{"formula": "gas-phase DEA channel BBr3(thf) + e⁻ → Br⁻ + BBr2(thf)", "case": "thf: tetrahydrofuran", "xc": "ωB97M-V//ωB97X-D3(BJ)", "remark": "not checked against measurements", "thermochemical onset at 0 K [eV]": 0.97}
{"formula": "fragmentation of adsorbed CH3C(CH3)NCHCH into CH3CCH3 and CHCHN adspecies on Si-terminated NiSi2(111)", "xc": "r2SCAN+rVV10//rev-vdW-DF2", "remark": "the same calculation in rev-vdW-DF2 missed its lab check", "intrinsic activation energy of the surface step, from the adsorbed reactant [eV]": 0.68}
{"formula": "the (101)[010] symmetric tilt grain boundary in rutile SnO2", "xc": "r2SCAN", "remark": "not checked against measurements", "work of separation, W_sep [J m-2]": 3.35}
{"formula": "aqueous cleavage of the Hf-O bond of Hf(OH)3-OZr(OH)3 (a cluster model of doped or mixed HfO2) by HF2⁻", "case": "1 M etchant, 3 more waters treated explicitly, bond from the metal to the incoming group forms first", "xc": "LC-ωPBE-D3(BJ)/SMD//B3LYP-D4", "remark": "this method missed its lab check; includes the metal's uptake of water; the metal may hold too few waters; forms with a further bridge, which can be much lower, were left out", "Gibbs energy change ΔG for forming the prereaction complex from the separated reactants at 25 °C [kJ/mol]": -57.7, "G(TS1) − G(separated reactants) for Hf–F formation at 25 °C [kJ/mol]": -37.4, "ΔG of the first intermediate (bond unbroken, new non-aqua ligand on the metal) vs. separated reactants at 25 °C [kJ/mol]": -97.1, "relative Gibbs energy of TS2 (Hf-F formation and H transfer, 25 °C, separated reactants = 0) [kJ/mol]": -60.5, "Gibbs free energy change at 25 °C from the separated reactants to the second intermediate, with the bond intact and a new non-water ligand on the metal center [kJ/mol]": -134.6, "ΔG(TS3, 2 H transfers) vs. separated reactants at 25 °C [kJ/mol]": -103.9}
{"formula": "diamond-cubic Ge", "sg": "Fd-3m", "case": "Re on Ge's site, net spin 1 μB at charge 0 and 0 μB at charge -1", "xc": "DD-r2SCAN", "offset ΔQ of the potential energy curve minima for charge states 0 and -1 [amu^½ Å]": 0.95, "max. atomic displacement, 0/-1 [angstrom]": 0.03}
{"formula": "short-circuited TiN(111)/Pca2_1-Hf0.5Zr0.5O2(001)/TiN(111) heterostructure with each electrode terminated by its Ti plane", "case": "8 cation planes thick, ordered alloy, rock-salt TiN strained to fit the film, abrupt single-domain model, polarization counted from cubic fluorite, polarized from bottom to top, with one O vacancy between cation planes 4 and 5 from the bottom, on a site that is threefold in the bulk, one per 79 Å², neutral cell", "xc": "LDA on r2SCAN+rVV10 geometries", "remark": "not checked against measurements; the film became distorted at an interface", "defect formation energy of the vacancy (chemical potential from O2 at 0 K, no correction applied) [eV]": 6.88}
{"formula": "Ca and Ti co-doped wurtzite GaN (4.17% and 4.17% of cation sites, respectively)", "case": "0 GPa, Ga44Ca2Ti2N48 quasirandom supercell, single configuration, one polar domain", "xc": "r2SCAN+rVV10", "remark": "this method missed its lab check", "d33 [pm/V]": 3.5, "d31 [pm/V]": -1.7, "d15 [pm/V]": -3.4, "effective piezoelectric coefficient d33,f of a clamped film along c [pm/V]": 2.48}
{"formula": "Al3Ti", "sg": "I4/mmm, No. 139", "case": "aluminum vacancy, D0_22 phase, 2-fold Wyckoff position with site symmetry 4/mmm", "xc": "RPBE + dilute-defect thermodynamics with r2SCAN vibrations", "remark": "the same calculation in r2SCAN missed its lab check on diffusion in compounds", "log10 of the equilibrium defect concentration per lattice site at 400 °C in the stoichiometric crystal": -15.3, "log10 of the equilibrium defect site fraction (per lattice site) at 400 °C, 0.2 at.% Al excess": -16.9, "log10 of the equilibrium defect site fraction (per lattice site) at 400 °C, 0.2 at.% Ti excess": -13.8}